{"compound": "Si-I", "system": "S_{Si}-As_{Si}, charge 0, spin 1/2, about Cs symmetry, nucleus: Si with 4 Si at 2.36 to 2.37 Å, 5.87 Å from the atom with the most spin, mean of 2 alike", "method": "DFT-HSE06", "remark": "the cell is far too small for this state; the isotropic part lacks core polarization", "isotropic ²⁹Si hyperfine coupling a [MHz]": -21.6, "axial ²⁹Si hyperfine coupling b (A∥ = a + 2b) [MHz]": -0.57}
{"compound": "3C-SiC", "system": "Ag_{Si} defect, 3C polytype, charge +1, spin 1, about C3v symmetry, nucleus: Si with 4 C at 1.88 to 1.89 Å, 1.88 Å from the atom with the most spin, mean of 3 alike", "method": "r²SCAN on HSE06 geometries", "remark": "the isotropic part lacks core polarization", "isotropic ²⁹Si hyperfine coupling a [MHz]": 9.10, "axial ²⁹Si hyperfine coupling b (A∥ = a + 2b) [MHz]": 0.21}